DFT results

We ran PET-MAD-S 1.6+D3(BJ) (machine-learned potential) on AsGa5InP5 (P3m1) and found that its cell volume per atom is 21.2 A^3/atom.
We ran PW91 on HfCrFe2 (P4/mmm) (-3.6% uniaxial strain along [001]) and found that its cell volume per atom is 13.0 A^3/atom.
When K2LuAuI6 (Fm-3m) is calculated with PET-OMat-S (machine-learned potential), the cell volume per atom is 42.9 A^3/atom.
We ran r2SCAN+rVV10 on Al2As3Ga (P3m1) and found that its cell volume per atom is 22.7 A^3/atom.